Crystal & Space group & Case & Theory & Result \\
\hline
Zr₂ZnN & No. 63 & - & r2SCAN & superconducting critical temperature Tc at μ* = 0.10 4.8 K; superconducting critical temperature Tc at μ* = 0.16 2.2 K \\
CaSnSiO5 & C2/c & electrons & r2SCAN + SOC & absolute Seebeck coefficient S(T = 900 K) at doping level N = 1e+18 cm⁻³ -532 μV/K; absolute Seebeck coefficient S(T = 900 K) at doping level N = 1e+19 cm⁻³ -336 μV/K; absolute Seebeck coefficient S(T = 900 K) at doping level N = 1e+20 cm⁻³ -154 μV/K \\